Simulation summary

r²SCAN+SOC predicts that the (110) Heusler ThAu2In surface (5.0-Å-thick slab) has a workfunction of 3.8 eV.
DFT (r2SCAN) predicts that the (100) Pt6Ni5Al surface (C2/m) (12.9-Å-thick slab) (remark: doubtful) has a workfunction of 5.0 eV.